Calculated properties

Within DFT (r2SCAN), MgZnO2 (space group No. 8) is found to have an enthalpy of formation of -2.3 eV/atom.

Within SevenNet-0+D3(BJ) (machine-learned potential), InGa7Se7S (space group No. 156) is found to have an enthalpy of formation of -0.6 eV/atom.

Zr3S2Se2Te2 (space group No. 12) was studied in PET-MAD-S 1.6 (machine-learned potential) (remark: doubtful: it includes the strain energy of another functional's geometry), where its enthalpy of formation equals -1.5 eV/atom.

Within DFT (PBEsol), PtCo3GeSi3 (space group No. 146) is found to have an enthalpy of formation of -0.5 eV/atom.

Within revPBE, Cs2PtAuF6 (space group Fm-3m) (remark: doubtful: it includes the strain energy of another functional's geometry) is found to have an enthalpy of formation of -1.6 eV/atom.

Within PET-MAD-S 1.6 (machine-learned potential), Ge2Sn9C (space group No. 156) is found to have an enthalpy of formation of 0.4 eV/atom.

NaAsNBr (space group No. 160) was studied in r²SCAN+D3(BJ) (remark: doubtful: it includes the strain energy of another functional's geometry), where its enthalpy of formation equals -0.3 eV/atom.

Within MACE-MPA-0 (machine-learned potential), Mn2HgCd (space group Fm-3m) is found to have an enthalpy of formation of 0.3 eV/atom.

Within PET-OMat-S (machine-learned potential), HfN (space group F-43m) is found to have an enthalpy of formation of -1.5 eV/atom. As measured, HfN (B1, Fm-3m) has a formation enthalpy of -88.2 kcal/mol (298 K).

Within MACE-MPA-0 (machine-learned potential), TaWC2 (space group Pmm2) is found to have an enthalpy of formation of -0.2 eV/atom.

Within DFT (PBE), Ga2AlN3 (space group P3m1) (P3m1 order with 17% unlike pairs) (remark: doubtful: it includes the strain energy of another functional's geometry) is found to have an enthalpy of formation of -0.8 eV/atom.

Within vdW-DF-C09, TaTe4 (tantalum tetratelluride) (space group No. 124) is found to have an enthalpy of formation of -0.2 eV/atom.

MoWS2Se2 (space group No. 156) was studied in DFT (PBE) (remark: doubtful: it includes the strain energy of another functional's geometry), where its enthalpy of formation equals -0.7 eV/atom.

MgMn2O4 (space group I41/a) was studied in LAK (remark: not the ground state; doubtful: it includes the strain energy of another functional's geometry), where its enthalpy of formation equals -2.4 eV/atom.

Within DFT (PBE), HoFe4As12 (space group Im-3) is found to have an enthalpy of formation of -0.3 eV/atom.

Within SCAN, AgSnN (space group No. 186) (remark: doubtful: it includes the strain energy of another functional's geometry) is found to have an enthalpy of formation of 0.4 eV/atom.

Ba2Rh2N3F3 (space group No. 42) was studied in SevenNet-l3i5 (machine-learned potential), where its enthalpy of formation equals -1.3 eV/atom.

PdCuSn8 (space group No. 21) was studied in AM05, where its enthalpy of formation equals -0.2 eV/atom.

Within DFT (PBEsol), CsLiMoS4 (space group No. 216) is found to have an enthalpy of formation of -0.8 eV/atom.

Re2Ag (space group Fmmm) was studied in DFT (PBEsol), where its enthalpy of formation equals 0.5 eV/atom.

Within PBE+D2, YAlN2 (space group No. 123) is found to have an enthalpy of formation of -1.1 eV/atom.

Within DFT (PBEsol), CoNi4Si10 (space group No. 87) is found to have an enthalpy of formation of -0.5 eV/atom.

HfZrTiN3 (space group No. 156) was studied in DFT (PBEsol), where its enthalpy of formation equals -1.9 eV/atom.

PdSiAs (space group F-43m) was studied in DFT (PBE), where its enthalpy of formation equals -0.1 eV/atom.